First-principles data

According to r²SCAN, MgGeO3 (space group R3, rhombohedral) (-3.6% (0001) biaxial strain) has a conduction-band effective mass of 0.36 m0.
According to GGA-PBEsol, CuCs2BrCl6 (space group I4/mmm, tetragonal) has a conduction-band effective mass of 0.25 m0.
According to optB88-vdW, Pb2SiS4 (space group P2_1/m, monoclinic) has a conduction-band effective mass of 0.36 m0.
According to r²SCAN, ScGeIO6 (space group P312, trigonal) (remark: doubtful: the cell's symmetry or starting geometry may have kept it from a lower structure) has a conduction-band effective mass of 0.72 m0.